HISS run on intermetallic TaCuSn (space group P63/mmc) finished: average volume per atom = 16.7 A^3/atom